r2SCAN gives an O atom (bonded to 3 In and 1 Zn; 3.23 Å from the defect) at interstitial H (charge -1; as H on metal; nearest metals Zn at 1.7 Å, In at 1.9 Å, In at 2.9 Å, Zn at 3.1 Å and In at 3.5 Å) in amorphous mixed oxide of indium, gallium and zinc in the atomic proportions 5:1:3 (remark: such values missed their lab check; a learned potential made the glass; usually not the lowest form at this charge; includes a lasting rearrangement of the glass) a quadrupole coupling C_Q of ¹⁷O of 1.29 MHz and a field-gradient asymmetry η of 0.78.
r2SCAN predicts that Ag on the Si site at the (110) twin boundary in MnP-type NiSi (most stable site, one solute atom per 0.68 nm²) has a shortest Ag-Si distance from the solute of 2.48 Å, a shortest Ag-Ni distance from the solute of 2.51 Å, a Bader charge of the Ag solute of -0.14 e and a Voronoi volume of the Ag solute of 13.4 Å³.
optB88-vdW//PBE0-D3(BJ) gives the gas-phase reaction AlH2(dmap) → AlH(CH3N(CH2)CH2CH(CH3)O) + H2 (dmap: 1-dimethylamino-2-propoxide) (remark: the same calculation in ωB97M-V missed its lab check) a reaction enthalpy at 298 K of 106.5 kJ/mol.
r2SCAN gives nitrogen substituting for oxygen in amorphous InGaZnO₄ generated with a cooling rate of 270 K/ps (at an O site originally bonded to Ga at 1.89 Å, Zn at 2.04 Å, Zn at 2.04 Å, Zn at 2.10 Å) (remark: a learned potential made the glass; not checked against measurements, and a related check on crystals missed; a single hole may be bound too weakly; one site in one model; may include the glass's own relaxation) a transition level below conduction band (+1/0) of 0.41 eV, a transition level below conduction band (0/-1) of 0.46 eV, a transition level above valence band (+1/0) of 0.92 eV and a transition level above valence band (0/-1) of 0.87 eV.
r2SCAN+rVV10 gives the band of the torsion of OH bonded to Hf (mixed with the bend of OH bonded to two Hf; the higher in wavenumber of 2 such; one mode per cell) on amorphous HfO2 with 6.7 OH per nm² (1.2 nm² cell) (remark: such values missed their lab check in r2SCAN+rVV10; one small patch, and a learned potential made the glass) a harmonic wavenumber of 675 cm-1.
optB86b-vdW gives a parallel bilayer of WS2 sliding from AbA BcB to AbA CaC stacking (under a vertical pressure of 4 GPa, sites lettered from the bottom, anions in capitals) (remark: not checked against measurements) a lattice constant (fixed at the lone layer's) of 3.168 Å, a change in the electrostatic potential step (vacuum above minus below) of 220.4 mV, a switchable 2D polarization (half the magnitude of the change in the vertical dipole per area) of 0.976 pC/m, a 2D elastic constant C11 of one layer of 151.2 N/m and a 2D elastic constant C12 of one layer of 31.5 N/m.
r2SCAN predicts that an O atom (bonded to 1 In, 1 Ga and 2 Zn; 2.75 Å from the defect) at interstitial H (charge -1; as H on metal; nearest metals Zn at 1.6 Å, Zn at 1.7 Å, In at 2.6 Å, Ga at 2.9 Å and Zn at 3.2 Å) in amorphous mixed oxide of indium, gallium and zinc in the atomic proportions 2:1:1 (remark: not checked against measurements; a learned potential made the glass; usually not the lowest form at this charge; includes a lasting rearrangement of the glass; without the cell's charged background, about 0.2 eV higher per unit of positive charge; with the core hole its sign may differ) has an initial-state O 1s binding-energy shift (relative to its element's mean in the defect-free film) of 0.00 eV and an initial-state O 1s binding-energy shift (relative to the same atom without the defect) of -0.30 eV.
transition-state theory on ωB97M-V//r2SCAN+rVV10 gives thiophene adsorbed on amorphous Si₃N₄, surface groups: 4.3 NH₂/nm² + 4.3 NH/nm² (1.16 nm² cell, gas at 10 Pa) (remark: not checked against measurements; one patch of a glass that a learned potential made; the slab has a lower form) a log10 of the equilibrium fractional coverage by the intact molecule, ignoring reactions (250 °C) of -6.4.